Simulation summary

α-cristobalite SiO2(101) with 4.9 single silanols per nm², reaction O-SiH3* + N2H4 → O-SiH2(NHNH2)* + H2 (co-reactant's ligand exchange; following O-H* + SiH3(NiPr2) → O-SiH3* + HNiPr2; the grafted Si is bonded to one O of the surface), 1.63 nm² cell by r2SCAN+rVV10 → ZPE shift of the forward reaction barrier, from the adsorbed state -0.13 eV, difference in zero-point energy between the transition state and the separated reactants -0.02 eV, ZPE contribution to the adsorption energy of the precursor state before reaction 0.10 eV, zero-point energy correction to the reaction energy from the separated reactants to the separated products -0.17 eV
clean Si(111)-2×2 with adatoms, reaction Ga(CH3)3(g) → Ga(CH3)2* + CH3* (dissociative adsorption; Ga(CH3)2 goes to the Si rest atom and CH3 to the Si adatom) at an adatom and the nearest rest atom (bare Si and bare Si), cell area 1.54 nm² by r2SCAN+rVV10 → vibrational zero-point contribution to the energy barrier from the adsorbed state -0.02 eV, zero-point vibrational energy (ZPVE) correction to the transition state energy with respect to the isolated reactants -0.01 eV, zero-point vibrational energy (ZPVE) correction to the adsorption energy prior to reaction 0.01 eV, zero-point correction to the reaction energy (from the separated reactants to the product) 0.06 eV